the reaction Al(N(CH3)2)3Cl* → Al(N(CH3)2)3* + Cl* on Al-terminated Al3Ti(110) by RPBE//rev-vdW-DF2 (remark: this method puts whole depositions too far uphill) -> reaction energy E_rxn, non-interacting separate adsorbates -0.36 eV
RuCp2 adsorbed on fluorinated anatase TiO2(101), with 5.2 terminal F and 5.2 bridging F per nm², associative (non-dissociative) adsorption at 0.86 nm⁻² by rev-vdW-DF2//r2SCAN+rVV10 (remark: not checked against measurements; the gap nearly closes, so it's sensitive to the cell and method) -> adsorption energy E_ads (negative = exothermic) -0.86 eV
LaF3(0001), ligand transfer F* + BCl3 → Cl* + BFCl2, which hands Cl to a top La atom (originally bonded to 9 F), 1.33 nm² cell by transition-state theory on rev-vdW-DF2//r2SCAN+rVV10 (remark: r2SCAN+rVV10 missed its lab check on barriers; the products lie above the transition state) -> log10 of the first-order rate constant in s⁻¹ for reaction of the adsorbed reactant at 150 °C 7.8, log10 of the first-order rate constant in s⁻¹ for reaction of the adsorbed reactant at 250 °C 8.8, log10 of the first-order rate constant in s⁻¹ for reaction of the adsorbed reactant at 350 °C 9.4
amorphous In-Ga-Zn-O (In:Ga:Zn = 10:1:1), In atom (with a share of the trapped electrons; neighbours O at 2.11, 2.14, 2.24, 2.29 and 2.31 Å; nearest metal In at 2.88 Å; 1.91 Å from the defect) at an O vacancy (charge 0; the missing O was bonded to 3 In; nearest metals In at 1.3 Å, In at 1.9 Å, In at 2.5 Å, In at 3.6 Å and In at 3.6 Å) by LAK on r2SCAN geometries (remark: such values missed their lab check, which had only other elements; a learned potential made the glass; includes a lasting rearrangement of the glass) -> nuclear quadrupole interaction constant C_Q(¹¹⁵In) -204 MHz, η (EFG) 0.70
bare TiN(100), reaction [C4H4N]* + Ru(tmm)(CO)3 → [C4H4N]Ru(tmm)(CO)2* + CO (Ru(tmm)(CO)3 = tricarbonyl(trimethylenemethane)ruthenium) at a full inhibitor layer of pyrrole (bound by pyrrole → C4H4N* + ½ H2; 3.9 per nm²), 1.78 nm² cell, gas at 10 Pa by transition-state theory on rev-vdW-DF2//r2SCAN+rVV10 (remark: not checked against measurements; a higher saddle may lie on the way; from a constrained structure, not a true saddle; other bonds change too; with estimated vibrations) -> base-10 logarithm of the reverse rate coefficient in s⁻¹ at 250 °C 3.5
polar dissociation of an isolated Ga(NCO)3 molecule to Ga(NCO)2⁺ and NCO⁻ by electron impact by ωB97M-V//ωB97X-D3(BJ) (remark: not checked against measurements) -> thermodynamic threshold energy at 0 K 8.69 eV
nitrogen substituting for oxygen in amorphous InGaZnO4 with a low density of 4.75 g/cm³, 0 charge state, N coordinated to one Ga at 1.88 Å and two In at 2.12 and 2.20 Å by r²SCAN (remark: a learned potential made the glass) -> Bader effective charge of that N -1.12 e
interstitial N2 in a-InGaZnO with In:Ga:Zn = 1:2:1, E_C − E_F = 0 eV, reference: N2(g) by HSE (remark: a learned potential made the glass; not checked against measurements; without dispersion) -> site-to-site spread (1σ) in formation energy next to voids for charge state 0 0.26 eV
H2* → 2 H* on O-precovered Ru(10-15) (11.8 O/nm²), A = 1.35 nm² by harmonic transition-state theory on r2SCAN+rVV10//rev-vdW-DF2 (remark: the same calculation in rev-vdW-DF2 missed its lab check on clean surfaces' barriers; the search may have missed a lower arrangement of the layer; no saddle, and the path may rise further) -> lg(k_fwd/s⁻¹) at 200 °C 10.7, lg(k_fwd/s⁻¹) at 300 °C 11.1, lg(k_fwd/s⁻¹) at 400 °C 11.3, log10(k_rev/s⁻¹) at 300 °C, per site at unit coverages 13.1, base-10 logarithm of the reaction probability per incident gas molecule at 300 °C, if not blocked by the layer -0.1
SiO2(101) (α-cristobalite) with 4.9 F nm⁻², ligand transfer F* + SOCl2 → Cl* + SOFCl, which hands Cl to a top Si atom (originally bonded to 3 O and 1 F), cell area 1.63 nm² by r2SCAN+rVV10 (remark: this method missed its lab check on barriers) -> reaction barrier with respect to the adsorbed reactant 2.36 eV, ΔE_TS (relative to the separated reactants) 2.00 eV, reverse activation energy from the adsorbed products 1.72 eV, overall energy barrier, desorption included (largest energy rise from any state to any later state) 2.36 eV
amorphous In-Zn oxide (In:Zn = 1:1), O atom (bonded to 4 Zn; 2.94 Å from the defect) at an O vacancy (charge +2; the missing O was bonded to 2 In and 1 Zn; nearest metals In at 2.0 Å, In at 2.1 Å, Zn at 2.8 Å, Zn at 3.3 Å and Zn at 3.5 Å) by HSE06 on r2SCAN geometries (remark: such values missed their lab check; a learned potential made the glass) -> ¹⁷O quadrupole coupling constant (C_Q) 2.85 MHz
dissociative ionization of gaseous SiBr3 into SiBr2 + Br⁺ + 2 e⁻ by electron impact by r2SCAN-D4//ωB97X-D3(BJ) (remark: not checked against measurements) -> thermodynamic threshold energy at 0 K 14.30 eV
gaseous Sn(iPr), name: isopropyltin by ωB97M-V//ωB97X-D3(BJ) -> Sn 5p character of the orbital vacated on vertical ionization 96 %, r.m.s. radius of the orbital that loses an electron on vertical ionisation 1.9 Å
dissociation of adsorbed HCHO into adsorbed HCO and H on Ir(111) by RPBE//rev-vdW-DF2 (remark: the saddle is mainly another motion than the bond's breaking) -> forward barrier E_a,fwd, referenced to the adsorbed reactant 0.14 eV, apparent activation energy relative to the gas-phase reactant -0.12 eV
perovskite (SrTiO3)_8 cell with Zn occupying 1 and Ta occupying 2 of the Ti positions, stress-free P1 cell, most stable ordering found, pseudocubic frame with a ≤ b ≤ c by GGA-PBEsol (remark: not checked against measurements) -> a-axis length 3.905 Å, b-axis length 3.913 Å, cell length c 3.971 Å, volume per formula unit 60.68 Å3, mean bridging-anion bond angle between neighbouring octahedra 168.3 degrees, largest departure of a unit-cell angle from 90° 0.1 degrees
α-Al2O3 (0001) (hydroxylated, bridging OH: 15.3 nm⁻²), surface O atom (bonded to H and Al, and to Si of the adsorbate; donating 2 H bonds to O; 0.3 Å above the adsorbate-free surface's top heavy atom) beside intact adsorbed SiH2I2, areal coverage of 0.73 per square nanometer by r2SCAN on r2SCAN+rVV10 geometries -> net Bader charge of the oxygen atom in the ground state -1.56 e, Bader charge on O in the core-hole state, including the charge of the hole -0.98 e
the gas-phase dissociative ionization e⁻ + RuOCl → RuO + Cl⁺ + 2 e⁻ by B2GP-PLYP-D3(BJ)//ωB97X-D3(BJ) (remark: not checked against measurements; a ground state's spin is unsure) -> thermodynamic threshold energy at 0 K 16.47 eV
amorphous InZnO_x (In/Zn = 1/2), O atom (bonded to 2 In and 1 Zn; 3.61 Å from the defect) at an O vacancy holding one H (charge -1; as H on metal; the missing O was bonded to 4 In; nearest metals In at 1.9 Å, In at 2.2 Å, In at 2.3 Å, In at 2.7 Å and Zn at 2.9 Å) by r²SCAN (remark: not checked against measurements; a learned potential made the glass; it may ionize in a larger cell; metals trap two of the electrons, and in HSE06 such forms are almost never as stable as charge +1; without the cell's charged background, about 0.2 eV higher per unit of positive charge; with the core hole its sign may differ) -> initial-state contribution to the O 1s binding energy shift from the average over O atoms in the defect-free film -0.68 eV, initial-state O 1s core-level shift (CLS) from the same atom's binding energy in the pristine structure -0.06 eV
bixbyite In2O3 (No. 206), Al–H defect pair (Al_In–H_i), charge +1, C1 symmetry, local vibrational mode: the highest of 4, mainly a stretch of O-H by HSE06 at r2SCAN's lattice (remark: rough, as the stretch pulls hard on its neighbours) -> ω_harm 3516 cm^-1
Ge-substituted ZnO (P63mc, Zn-site dopant fraction 6.25%, dopant concentration 2.6×10²¹ cm⁻³), neutral dopants arranged periodically, fixed undoped r2SCAN cell, without spin-orbit interaction by HSE06 on r2SCAN geometries (remark: not checked against measurements) -> calculated mean energy of the Ge s level in the gap (above the valence band edge) 1.30 eV, calculated bottom of the Ge s level in the gap (above the valence band edge) 1.25 eV, calculated top of the Ge s level in the gap (above the valence band edge) 1.45 eV, filling of the Ge s level in the gap 100 %, share on Ge of the Ge s level in the gap 29 %
Cl interstitial in amorphous Ga2O3, averaged over sites, Fermi level at E_C, chemical potential from ½Cl2 by HSE (remark: a learned potential made the glass; not checked against measurements) -> energy required to form the defect in charge state -1 -1.15 eV
gaseous GeH3(tBu), name: (tert-butyl)germane by binary-encounter-Bethe (BEB) theory on Hartree-Fock orbitals with an ωB97M-V threshold (remark: not checked against measurements) -> electron-impact ionisation rate coefficient for Maxwellian electrons at kT = 2 eV 2.9e-16 m³/s, electron-impact ionisation rate coefficient for Maxwellian electrons at kT = 3 eV 2.6e-15 m³/s, electron-impact ionisation rate coefficient for Maxwellian electrons at kT = 5 eV 1.8e-14 m³/s, electron-impact ionisation rate coefficient for Maxwellian electrons at kT = 10 eV 1e-13 m³/s
bare C54-phase TiSi2(001), MoCl5 adsorbed on a full inhibitor layer of butanal (bound by butanal → C4H7O* + H*; 3.8 per nm²), less one molecule per cell,, supercell area of 1.57 nm² by r2SCAN+rVV10 (remark: a better pose may have been missed; the slab has a lower form) -> nearest-neighbour distance from the molecule's Cl to surface Ti 2.53 Å, Δz of the precursor's Mo from the undisturbed layer's top heavy atom, positive above it -0.1 Å, Bader charge of the adsorbate -0.78 e
cubic Mo (301) (No. 229), miscut from (100), without reconstruction by r2SCAN+rVV10 on rescaled PBEsol geometries (remark: not checked against measurements) -> electron work function 3.97 eV; vs observed: Mo (bcc, Im-3m): work function 4.6 eV
the reaction RhF6* + Si* → RhF5* + SiF* on Si-terminated MnP-type RhSi(011) (axes b < a < c) by RPBE//rev-vdW-DF2 (remark: this method puts whole depositions too far uphill) -> reaction energy E_rxn, non-interacting separate adsorbates -2.11 eV
trigonal Cu2Al3 (No. 164), vacant Al site by r²SCAN (remark: not checked against measurements; its lowest form is Cu vacancy plus Cu on Al's site) -> pressure derivative of the migration enthalpy, ∂H_m/∂p, for jumps within the basal plane 5.8 Å3, in-plane attempt frequency ν* (Vineyard), basal plane 1.4 THz, absolute value of the imaginary vibrational frequency at the transition state for diffusion within the basal plane 2.3 THz
amorphous InGaZnO4 capped with amorphous Al2O3, O atom (bonded to 1 Ga at 1.92 Å, 1 Zn at 2.10 Å and 2 In at 2.15 to 2.29 Å; 6.9 Å into the amorphous InGaZnO4 from the interface) in a stack by HSE (remark: one small model of the interface) -> ground-state intrinsic atomic orbital charge q_IAO of O -0.92 e
the gas-phase reaction TaF5 + SiH4 → TaHF4 + SiH3F by CCSD(T)//PBE0-D3(BJ) (remark: not checked against measurements) -> ΔH‡ (298 K), one step, relative to separated reactants 72.9 kJ/mol
monoclinic HfO2 (P21/c), Ni on Hf's site, net spin 1 μB at charge +1 and 2 μB at charge 0 by HSE (remark: the same atoms are lower as another defect; the spin is unsure; the carrier changes its orbital on the way; the host also self-traps holes; from an extrapolated curve; such barriers missed their lab check, and real ones can be far lower) -> classical hole capture barrier at charge 0 from the configuration coordinate diagram 0.05 eV
cubic Pt (No. 225), free-standing 1.36 nm thick (111) film, d = 6 ML, current parallel to [1-21], T = 300 K by RPBE on rescaled PBEsol geometries (remark: not checked against measurements) -> ballistic-limit G/W (chemical potential shift Δμ = -0.2 eV) 32.3 G₀/nm, ballistic-limit G/W (chemical potential shift Δμ = -0.1 eV) 32.6 G₀/nm, ballistic-limit G/W (chemical potential shift Δμ = +0.1 eV) 26.0 G₀/nm, ballistic-limit G/W (chemical potential shift Δμ = +0.2 eV) 21.2 G₀/nm
the fcc Cu(111) / 1 atomic plane of bcc Ta(110) / fcc Cu(111) junction, listed from the bottom up, matched at 14:10:14 surface cells, strained by up to 2.1%, each crystal's close-packed rows turned from the last one's by 9° then 9°, the two leads aligned by LAK + Landauer transport (remark: the same calculation in r2SCAN missed its lab check on sharp joins of pure metals; an idealized interface; a layer is distorted or partly rebuilt; a lower structure may exist) -> areal resistance 0.995 fΩ m², 1 − T̄ (T̄ = mean electron transmission probability) 52.6 %, areal Landauer conductance 0.5289 ×10¹⁵ S/m²
Bi single atom on defective free-standing 1H-WSe2 monolayer with a four-atom vacancy (1 W + 3 neighbouring Se) cut from the upper side by r2SCAN+rVV10 (remark: not checked against measurements; leaving the opening costs more) -> E_a for penetration of the sheet from above, from the landing site 1.45 eV, through-sheet diffusion barrier from below, starting at the landing site 1.39 eV